diamond cubic Si (space group Fd$\bar{3}$m, #227), Ge$_{Si}$-Fe$_{i}$, charge +1, spin 3/2, about Cs symmetry, nucleus: Si with 4 Si at 2.35 to 2.39 Å and 1 Fe at 2.78 Å, 2.78 Å from the atom with the most spin, mean of 2 alike | HSE06 | local spin population from Voronoi analysis -0.018 electrons | s contribution to the site's PAW-sphere spin magnetisation 0.001 electrons | site-projected net spin of p character (PAW sphere) -0.010 electrons | d-orbital spin population in the atom's PAW sphere 0.002 electrons